PBEsol predicts that the point defect Vac_Mg[0] (site 1 of 2) in Mg₅Pd₄In₄ (space group P1̄, #2) (26-atom supercell) (remark: doubtful) has an average DOS within approximately ±0.4 eV of the Fermi level of 0.310 states/eV per atom.

PBEsol predicts that W4PtCuAl10 (space group Fmmm) has an average DOS within approximately ±0.4 eV of the Fermi level of 0.353 states/eV per atom.

rev-vdW-DF2 gives Pd₂Sn (space group P6̄2m, #189) an average DOS within approximately ±0.4 eV of the Fermi level of 0.313 states/eV per atom.

rev-vdW-DF2 gives Sn2TaSe6 (space group R-3) an average DOS within approximately ±0.4 eV of the Fermi level of 0.418 states/eV per atom.

HSEsol predicts that Mg₁₄AgIn (space group P4/mmm, #123) has an average DOS within approximately ±0.4 eV of the Fermi level of 0.371 states/eV per atom.

HSE06 gives Pb substituting for Fe (site 2 of 2) in Fe3O4 (space group Amm2) (1 in 18) an average DOS within approximately ±0.4 eV of the Fermi level of 0.045 states/eV per atom, a spin polarization near the Fermi level of -61.30 %, a M_tot per cell of 6 μ_B and a highest spin magnetic moment among all atomic sites of 4.123 μ_B.

WC gives the point defect S_O in rutile WO₂ (space group P4₂/mnm, #136) (x_S = 25%) an average DOS within approximately ±0.4 eV of the Fermi level of 0.324 states/eV per atom.

r2SCAN predicts that TaNbRu₄Co₂ (space group Pmm2, #25) has an average DOS within approximately ±0.4 eV of the Fermi level of 1.040 states/eV per atom.

r2SCAN gives a neutral Ti vacancy (next to 6 N) in Ti2W4CN5 (space group P3m1) (48-atom cell) an average DOS within approximately ±0.4 eV of the Fermi level of 0.422 states/eV per atom.

BEEF-vdW predicts that the point defect N_C (next to 3 Nb and 3 V) in TaNb₄VC₃ (space group P3m1, #156) (1 in every 12 substituted) has an average DOS within approximately ±0.4 eV of the Fermi level of 0.484 states/eV per atom.

SOGGA gives the point defect Pt_Sn in Cu₂SnTe₃ (space group Cm, #8) (1 in every 5 substituted) an average DOS within approximately ±0.4 eV of the Fermi level of 0.332 states/eV per atom.

HSE12 gives Ta substituting for V (site 2 of 2) in V4InC2Sb (space group P-6m2) (1 in 16) an average DOS within approximately ±0.4 eV of the Fermi level of 0.392 states/eV per atom.